{"compound": "orthorhombic Cu₃Sn", "space_group": "Pmmn", "system": "D0a, b < c < a, (010)[001] shear, other stress components relaxed", "method": "r2SCAN", "normal strain εn across the shear plane at γ = 1.4% [%]": 0.0, "normal strain εn across the shear plane at γ = 3.5% [%]": 0.3, "normal strain εn across the shear plane at γ = 7% [%]": 0.9, "normal strain εn across the shear plane at γ = 8.8% [%]": 1.3, "normal strain εn across the shear plane at γ = 10.5% [%]": 1.7, "normal strain εn across the shear plane at γ = 12.2% [%]": 2.2}
{"compound": "cubic Nb", "space_group": "Im3̄m", "system": "fully relaxed (112)[111̄] shear deformation", "method": "r2SCAN", "normal strain εn across the shear plane at γ = 1.4% [%]": 0.6, "normal strain εn across the shear plane at γ = 3.5% [%]": 1.3}
{"compound": "BaTiO3", "space_group": "P4mm", "system": "tetragonal perovskite structure, in shear on (011) along [100], other stresses relaxed", "method": "r2SCAN", "remark": "in r2SCAN the structure is unstable, or nearly so, even before it's strained", "normal strain εn across the shear plane at γ = 14% [%]": 3.5, "normal strain εn across the shear plane at γ = 15.8% [%]": 5.3, "normal strain εn across the shear plane at γ = 17.5% [%]": 7.3, "normal strain εn across the shear plane at γ = 21% [%]": 11.8}
{"compound": "CrSi2", "space_group": "P6222", "system": "C40 structure, in shear on (11-21) along [1-100], other stresses relaxed", "method": "r2SCAN", "normal strain εn across the shear plane at γ = 1.4% [%]": 0.0, "normal strain εn across the shear plane at γ = 3.5% [%]": 0.1, "normal strain εn across the shear plane at γ = 7% [%]": 0.6, "normal strain εn across the shear plane at γ = 10.5% [%]": 1.3, "normal strain εn across the shear plane at γ = 14% [%]": 2.2, "normal strain εn across the shear plane at γ = 17.5% [%]": 3.4}
{"compound": "GaAs", "space_group": "F-43m", "system": "ordered alloy with Mn on 1 of 8 Ga sites, neutral Ga7MnAs8 cell of symmetry F-43m, in shear on (111) along [11-2], other stresses relaxed", "method": "r2SCAN", "normal strain εn across the shear plane at γ = 21% [%]": -0.3, "normal strain εn across the shear plane at γ = 24.5% [%]": -0.4, "normal strain εn across the shear plane at γ = 28% [%]": -0.6, "normal strain εn across the shear plane at γ = 31.5% [%]": -0.8, "normal strain εn across the shear plane at γ = 33.3% [%]": -0.9, "normal strain εn across the shear plane at γ = 35% [%]": -1.0}
{"compound": "Pd2Al3", "space_group": "P-3m1", "system": "D513 structure, in shear on (0001) along [-12-10], other stresses relaxed", "method": "r2SCAN", "remark": "the indices depend on the axes' setting, which may be turned 180° about c from the usual one", "normal strain εn across the shear plane at γ = 18.4% [%]": -1.4, "normal strain εn across the shear plane at γ = 18.8% [%]": -1.5, "normal strain εn across the shear plane at γ = 19.2% [%]": -1.9, "normal strain εn across the shear plane at γ = 21% [%]": -6.8}
{"compound": "GaN", "space_group": "P6₃mc", "system": "ordered alloy with indium at a site fraction x = 1/4 on the gallium sublattice, wurtzite-type, uncharged Ga₃InN₄ cell with P3m1 symmetry, In ordered into full (0001) monolayers, shear plane (101̄0), shear direction [1̄21̄0], stress-free in all other components", "method": "r2SCAN", "normal strain εn across the shear plane at γ = 1.4% [%]": 0.0, "normal strain εn across the shear plane at γ = 3.5% [%]": 0.1, "normal strain εn across the shear plane at γ = 7% [%]": 0.4, "normal strain εn across the shear plane at γ = 10.5% [%]": 0.8, "normal strain εn across the shear plane at γ = 14% [%]": 1.4, "normal strain εn across the shear plane at γ = 17.5% [%]": 2.0}
{"compound": "tetragonal TiO₂", "space_group": "I4₁/amd", "system": "anatase, shearing (010) planes in the [100] direction, other stresses allowed to relax", "method": "r2SCAN", "normal strain εn across the shear plane at γ = 1.4% [%]": 0.0, "normal strain εn across the shear plane at γ = 3.5% [%]": 0.0, "normal strain εn across the shear plane at γ = 7% [%]": -0.1, "normal strain εn across the shear plane at γ = 10.5% [%]": -0.1, "normal strain εn across the shear plane at γ = 14% [%]": -0.2}
{"compound": "hexagonal ZnO", "space_group": "P6₃mc", "system": "wurtzite, equibiaxial tensile strain in the (0001) plane, out-of-plane stress relaxed", "method": "r2SCAN", "perpendicular strain ε⊥ at an in-plane biaxial strain of 0.8% [%]": -0.8, "perpendicular strain ε⊥ at an in-plane biaxial strain of 2% [%]": -2.1, "perpendicular strain ε⊥ at an in-plane biaxial strain of 4% [%]": -4.5, "perpendicular strain ε⊥ at an in-plane biaxial strain of 5% [%]": -5.9, "perpendicular strain ε⊥ at an in-plane biaxial strain of 5.5% [%]": -6.8, "perpendicular strain ε⊥ at an in-plane biaxial strain of 6% [%]": -7.8}